Simulation summary

According to detailed balance with unit sticking on optB88-vdW//rev-vdW-DF2, POF3 adsorbed on Rh(111) (remark: the same calculation in rev-vdW-DF2 missed its lab check on binding energies; some starts fell apart, so it may be short-lived) has a log₁₀ of the desorption rate coefficient in s⁻¹ at 200 °C of 11.7, a log₁₀ of the desorption rate coefficient in s⁻¹ at 300 °C of 12.5 and a log₁₀ of the desorption rate coefficient in s⁻¹ at 400 °C of 13.1.
At the B2GP-PLYP-D3(BJ)//ωB97X-D3(BJ) level, gaseous Fe(PF3)⁻ (quartet, anion of: (trifluorophosphine)iron) (remark: spin-contaminated) shows an electronic energy of the sextet state with respect to the quartet state of 0.40 eV.
At the HSE06 on r2SCAN geometries level, an O atom (neighbours Ga at 1.86 Å (which has 4 O), In at 2.04 Å (3 O), Zn at 2.06 Å (4 O); 2.55 Å from the defect) at an O vacancy holding one H (charge 0; as H on metal; the missing O was bonded to 2 In, 1 Ga and 1 Zn; nearest metals Ga at 1.8 Å, Zn at 1.8 Å, In at 2.3 Å, In at 3.5 Å and In at 3.6 Å) in InGaZnO4 (amorphous, quench rate = 270 K/ps) (remark: a learned potential made the glass; this form is never the stable one in HSE06) shows an atomic s spin population ρs in the PAW sphere of 0.006 electrons and an α minus β p-electron population in the atom's PAW sphere of 0.090 electrons.
At the r2SCAN+rVV10 with PBEsol's Born charges and ε∞ level, rutile TiO2 with 2 Ti replaced by Al and 1 oxygen vacancy in a supercell of 16 formula units (lowest arrangement found, (101) film clamped to the lattice of IrO2, space group Cm, the ideal rutile cell's axes, single domain at 0 K and fixed strain) (remark: this method missed its lab check; the rutile cell can't hold a distortion that may lower it; functionals give different space groups; for one orientation of the dopants; the cell is polar, so this may be a frozen ferroelectric's response; undoped rutile TiO2 comes out much too soft) shows an out-of-plane dielectric constant between fields of ±1 MV/cm of 180, an out-of-plane polarization change ΔP⊥ under a field of 1 MV/cm applied in the stiffer sense of 15.40 μC/cm² and a stored energy density U (E = 1 MV/cm, out of plane, stiffer polarity) of 5.86 J/cm³.
At the transition-state theory on ωB97M-V//r2SCAN+rVV10 with a CCSD(T) cluster correction level, the etch step (*O)3SiF + HF(g) → (*O)2SiF2 + *OH (HF breaking the Si-O back bond, with a neighbouring group of the surface as the proton's relay) on OH-terminated a-SiO2, 4.1 OH/nm² (one Si at the site coordinated before the step to F at 1.58 Å and O at 1.60, 1.61 and 1.63 Å, 1.45 nm² simulation cell) (remark: r2SCAN+rVV10 missed its lab check on barriers; one patch of a glass that a learned potential made; one site of one small amorphous model; the reference surface relaxed to a lower form; the surface is metastable, as it has a lower form) shows a common logarithm of the reaction frequency per free site in s⁻¹ at 25 °C, gas supplied at 1 Torr of -6.3, a common logarithm of the reaction frequency per free site in s⁻¹ at 250 °C, gas supplied at 1 Torr of -2.8, a common logarithm of the reaction frequency per free site in s⁻¹ at 600 °C, gas supplied at 1 Torr of -0.8, a common logarithm of the elementary-step rate constant in s⁻¹ at 25 °C, referenced to the adsorbed state of -3.8, a common logarithm of the elementary-step rate constant in s⁻¹ at 250 °C, referenced to the adsorbed state of 3.0 and a common logarithm of the elementary-step rate constant in s⁻¹ at 600 °C, referenced to the adsorbed state of 6.7.
At the rev-vdW-DF2 level, the reaction MoO2(acac)2(g) + 7/4 CO(g) → Mo(s) + 7/4 CH3CHCHC(CH3)O(g) + 3 CO2(g) (acac: acetylacetonate) (remark: this method missed its lab check, putting depositions too far uphill) shows a ZPE-uncorrected reaction energy (electronic energies only) of 0.31 eV, a ΔG at 200 °C with each gas at 1 bar of -1.17 eV, a ΔG at 300 °C with each gas at 1 bar of -1.47 eV and a ΔG at 400 °C with each gas at 1 bar of -1.76 eV.
At the ωB97X-D3(BJ) level, the metathesis reaction NbF5 + SiH2Cl2 → NbHF4 + SiHCl2F in the gas phase shows a S(TS) − S(separated reactants) at 298 K and 1 bar on the singlet spin surface of -170.8 J/(mol K) and a ΔZPVE from the separated reactants to the singlet TS of 6.1 kJ mol⁻¹.
At the CCSD(T)//PBE0-D3(BJ) level, the gas-phase reaction TaF4(NEt2) → TaF4(NHEt) + C2H4 (remark: not checked against measurements) shows a ΔH(298 K) of reaction of 73.4 kJ mol⁻¹.
According to r2SCAN molecular dynamics, one impact of a neutral 8 eV He atom on pristine tungsten (100) surface (incidence along the surface normal, impact parameter 0.46 Å with respect to first-layer W and 1.80 Å with respect to W at 1.5 Å depth, surface temperature 0 K, depth counted downward from the top host atom) (remark: one trajectory, not a mean) has a slab kinetic energy at 0.7 fs of 0.00 eV, a slab kinetic energy at 4 fs of 0.00 eV, a slab kinetic energy at 7.3 fs of 0.00 eV, a slab kinetic energy at 10.7 fs of 0.00 eV, a slab kinetic energy at 13.7 fs of 0.10 eV and a slab kinetic energy at 16.4 fs of 0.40 eV.
According to RPBE//r2SCAN+rVV10, the reaction YCl2* + F* → Y vacancy + YFCl2(g) at a top Y atom (originally bonded to 8 F) on YF3(010) (1.66 nm² cell) (remark: not checked against measurements) has a desorption energy of the volatile etch product of 3.02 eV.
According to ωB97M-V//ωB97X-D3(BJ), gas-phase LuI2 fragmenting into LuI and atomic iodine (remark: not checked against measurements) has a bond dissociation energy at 0 K of 2.90 eV.
According to HSE06, F on O's site next to a vacancy of O in alpha-Al2O3 (R-3c) (in its lowest form at each charge) (remark: the supercell may bias an open shell's anisotropy; its two charges lie on unlike sites or axes; not checked against measurements) has a Fermi level above EV at which the stable charge state changes between +1 and 0, for a hydrostatic volume change of -1.5% of 6.812 eV, a Fermi level above EV at which the stable charge state changes between +1 and 0, for a hydrostatic volume change of +1.5% of 6.643 eV, a Fermi level above EV at which the stable charge state changes between +1 and 0, with -2% biaxial strain in the (001) plane of 6.623 eV, a Fermi level above EV at which the stable charge state changes between +1 and 0, with +2% biaxial strain in the (001) plane of 6.553 eV, a thermodynamic transition level (+1/0) relative to the valence band maximum, uniaxial stress along [100] giving -1% strain, energetically preferred orientation of 6.692 eV and a thermodynamic transition level (+1/0) relative to the valence band maximum, uniaxial stress along [100] giving +1% strain, energetically preferred orientation of 6.691 eV.